Calculations on LiCrAsCl (P3m1, #156) with MACE-MPA-0 (machine-learned potential) yield a lowest zone-centre optic mode frequency (negative when imaginary) of 87.04 cm⁻¹.
Calculations on C₃Si (P4̄m2, #115) (ε_biax = -2% in the (001) plane) with RPBE yield a lowest zone-centre optic mode frequency (negative when imaginary) of 474.8 cm⁻¹ and a ⟨ε_∞⟩ of 7.245.
With Stillinger-Weber (force field), we obtain for Cd₆S₅Se (P4̄m2, #115) a lowest zone-centre optic mode frequency (negative when imaginary) of 54.84 cm⁻¹.
With PET-OMat-S (machine-learned potential), we obtain for InAuPdSn (F4̄3m, #216) a lowest zone-centre optic mode frequency (negative when imaginary) of 25.98 cm⁻¹.
With GGA-PBEsol, we obtain for rutile-type ZrO₂ (ε_biax = +0.5% in the (001) plane) a lowest zone-centre optic mode frequency (negative when imaginary) of 121.2 cm⁻¹, a ⟨ε_∞⟩ of 5.141, a polarization-averaged long-wavelength refractive index of 2.267 and a refractive index difference n_e − n_o of 0.142. Measurements on unstrained ZrO2 (baddeleyite, P21/c) find a size of the birefringence of 0.07 (single crystal, at 589 nm). Measurements on unstrained ZrO2 (phase not stated) find an electronic permittivity of 4.8 (from refractive index squared) and a refractive index of 2.13.
With r²SCAN, we obtain for a sheet of GeSb2SeTe3 a lowest zone-centre optic mode frequency (negative when imaginary) of 31.50 cm⁻¹.
With GGA-PBEsol, we obtain for fluorite-type NiSi₂ a lowest zone-centre optic mode frequency (negative when imaginary) of 310.9 cm⁻¹.
Calculations on SiGe7 (P3m1) with GGA-PBEsol yield a lowest zone-centre optic mode frequency (negative when imaginary) of 49.10 cm⁻¹.
Calculations on HfSiO₄ (P6̄m2, #187) ((101̄0) biaxial strain, ε_∥ = +2%, ε_⊥ = 0) with r²SCAN yield a lowest zone-centre optic mode frequency (negative when imaginary) of 42.49 cm⁻¹, a ⟨ε_∞⟩ of 2.164 and a polarization-averaged long-wavelength refractive index of 1.471. As measured, unstrained HfSiO4 (phase not stated) has an electronic permittivity of 3.8.
Calculations on IrO₂ (P4₂/mnm, #136) (-3% uniaxial deformation along [110]) with optB88-vdW yield a lowest zone-centre optic mode frequency (negative when imaginary) of 141.8 cm⁻¹.
With PET-MAD-S 1.6+D3(BJ) (machine-learned potential), we obtain for a sheet of Sb2SeTe2 a lowest zone-centre optic mode frequency (negative when imaginary) of 54.13 cm⁻¹.
Calculations on Ta₂PSbS₂ (Cm, #8) with PET-OMAD-S (machine-learned potential) yield a lowest zone-centre optic mode frequency (negative when imaginary) of 68.68 cm⁻¹.
With MACE-MPA-0 (machine-learned potential), we obtain for NbWGeSi3 (Cm) a lowest zone-centre optic mode frequency (negative when imaginary) of 138.0 cm⁻¹.
With SevenNet-l3i5 (machine-learned potential), we obtain for HfZrTiN₃ (P3m1, #156) a lowest zone-centre optic mode frequency (negative when imaginary) of 109.8 cm⁻¹.
Calculations on NbSi (Cmmm) with GGA-PBE yield a lowest zone-centre optic mode frequency (negative when imaginary) of -82.88 cm⁻¹.
Calculations on Ba₂BiPbS₆ (C2/m, #12) with GGA-PBE yield a lowest zone-centre optic mode frequency (negative when imaginary) of -62.56 cm⁻¹.
Calculations on AlB3P4 (P-43m) with LDA yield a lowest zone-centre optic mode frequency (negative when imaginary) of 212.0 cm⁻¹.
With PBE+D3(BJ), we obtain for TlSbO₂ (P4mm, #99) (ε_biax = -0.75% in the (001) plane) a lowest zone-centre optic mode frequency (negative when imaginary) of 79.52 cm⁻¹, a ⟨ε_∞⟩ of 7.338 and a polarization-averaged long-wavelength refractive index of 2.709.
With GGA-PBEsol, we obtain for ordered Si₀.₅Ge₀.₅ (P3m1, #156) (+2.4% uniaxial deformation along [112̄0]) a lowest zone-centre optic mode frequency (negative when imaginary) of 52.58 cm⁻¹.
With r²SCAN, we obtain for Ba₃NAs (Pm3̄m, #221) (+1% uniaxial deformation along [111]) a lowest zone-centre optic mode frequency (negative when imaginary) of -193.3 cm⁻¹.
With PBE+D3(BJ), we obtain for HAlO₂ (Pmmn, #59) a lowest zone-centre optic mode frequency (negative when imaginary) of -367.1 cm⁻¹, a ⟨ε_∞⟩ of 2.891 and a polarization-averaged long-wavelength refractive index of 1.700. In experiments on HAlO2 (boehmite, Cmcm), the refractive index is 1.64 (at 589 nm, single listed index).
With r²SCAN, we obtain for rock-salt ScN (sheared by +1.12% between the [110] and [001] axes) a lowest zone-centre optic mode frequency (negative when imaginary) of 303.6 cm⁻¹.
With PET-OMat-S (machine-learned potential), we obtain for Mg₃PbS₄ (Pm3̄m, #221) (with the lattice vectors of Mg₃CdS₄) a lowest zone-centre optic mode frequency (negative when imaginary) of 59.51 cm⁻¹.
With CHGNet 0.3.0+D3(BJ) (machine-learned potential), we obtain for half-Heusler YNiBi a lowest zone-centre optic mode frequency (negative when imaginary) of 101.8 cm⁻¹.